Computed values

When Mg3VO4 (P2/c) is calculated with r²SCAN+U, the net magnetic moment is 0.00 μB per atom.

When K2SrTi10O22 (Cm) is calculated with r²SCANh, the net magnetic moment is 0.00 μB per atom.

When Cs₂Se₄ZnZr (Fddd, orthorhombic) is calculated with r²SCAN+rVV10, the net magnetic moment is 0.00 μB per atom.

When HfSnO4 (Cmmm) is calculated with HSEsol, the net magnetic moment is 0.00 μB per atom.

When Li2ZnGeSe4 (I-4) is calculated with DFT (r2SCAN), the net magnetic moment is 0.00 μB per atom.

We ran r²SCAN+U on Ca₃Cr₂O₇ (Cmc2₁, orthorhombic) and found that its net magnetic moment is 0.00 μB per atom.

When Sc2Se2S (Fddd) is calculated with DFT (r2SCAN), the net magnetic moment is 0.00 μB per atom.

We ran hybrid DFT (HSE06) on Bi₃GaS₆ (Cmc2₁, orthorhombic) and found that its net magnetic moment is 0.00 μB per atom.

We ran DFT (r2SCAN) on Mo₅O₈Sr (P2₁/c, monoclinic) and found that its net magnetic moment is 0.00 μB per atom.

We ran DFT (r2SCAN) on Sc2InO (Cmcm) and found that its net magnetic moment is 0.00 μB per atom.

When AgAlSeS (Cc) is calculated with r²SCAN+rVV10, the net magnetic moment is 0.00 μB per atom.

When Al₄CuGaSe₈ (P-42m, tetragonal) is calculated with DFT (r2SCAN), the net magnetic moment is 0.00 μB per atom.